Calculated properties

Within transition-state theory on rev-vdW-DF2//r²SCAN+rVV10, the reaction PH3(g) + H* → PH2* + H2(g) (exchange with a surface group; the two bonds swap partners) at a surface Si atom on unrelaxed (coherent) Si0.5Ge0.5(001)-(2×1) layer with the in-plane lattice of Si, −2.0% strain, H-terminated surface (2.36 nm² cell) (remark: not checked against measurements; one random arrangement of the alloy) is found to have a log rate (base 10, s⁻¹ per free site) with the gas at 1 Torr as the initial state, at 400 °C of -10.7, a log rate (base 10, s⁻¹ per free site) with the gas at 1 Torr as the initial state, at 600 °C of -7.5, a log rate (base 10, s⁻¹ per free site) with the gas at 1 Torr as the initial state, at 800 °C of -5.4 and a log rate (base 10, s⁻¹ per free site) with the gas at 1 Torr as the initial state, at 1000 °C of -4.0.